First-principles data

8H-SiC, +1.6% uniaxial strain along [1-100], other dimensions held by PET-MAD-S 1.6+D3(BJ) (machine-learned potential) → energy relative to the unstrained cell 3.791 meV/atom, uniaxial stress, positive in tension 7.244 GPa